First-principles data

## low-density amorphous InGaZnO$_4$ (5.53 g/cm³), O atom (bonded to 1 Ga and 2 Zn; 3.32 Å from the defect) at an O vacancy holding one H (charge -1; as H on metal; the missing O was bonded to 1 Ga and 2 Zn; nearest metals Ga at 1.8 Å, Zn at 2.1 Å, Zn at 2.6 Å, In at 2.9 Å and Ga at 3.1 Å)
r²SCAN results
remark: not checked against measurements; a learned potential made the glass; the structure isn't a minimum in HSE06; it may ionize in a larger cell; metals trap two of the electrons, and in HSE06 such forms are almost never as stable as charge +1; includes a lasting rearrangement of the glass; without the cell's charged background, about 0.2 eV higher per unit of positive charge; with the core hole its sign may differ
initial-state O 1s binding-energy shift (relative to its element's mean in the defect-free film): 0.26 eV
initial-state O 1s binding-energy shift (relative to the same atom without the defect): 0.27 eV